Calculated properties

Compound	Space group	Case	Functional	avg. 1NN radial relaxation around the defect (+ outward, − inward) [Å]	max. displacement of host atoms [Å]
B3N2P	C222	neutral N vacancy (site 1 of 3), 72-atom cell	hybrid DFT (HSE06)	0.132	0.241
barium magnesium yttrium selenide Ba3MgY3Se8	No. 166	neutral Mg_{Se} defect (6-fold site), 30-atom cell	DFT (r2SCAN)	0.112	0.125
Mg4RhPd2Au	R-3m	neutral Mg-on-Rh antisite, 32-atom cell	DFT (r2SCAN)	0.138	0.152
Bi2Sb2STe5	Cm	neutral Sb-on-Te antisite (site 5 of 5), 30-atom cell	r2SCAN+D3(BJ)	-0.105	0.109
Y6As2PTe3	P-1	neutral P-on-As antisite, 36-atom cell	DFT (r2SCAN)	-0.061	0.068
lanthanum copper silicide LaCu6Si2	No. 123	neutral V_{Cu} defect (8-fold site), 36-atom cell	DFT (r2SCAN)	-0.113	0.113
Hf6NbC4N3	No. 8	neutral V_{N} defect (site 2 of 3), 42-atom cell	DFT (PBEsol)	0.014	0.050
tin platinum selenide SnPtSe4	No. 164	neutral V_{Sn} defect, 24-atom cell	rev-vdW-DF2	-0.176	1.144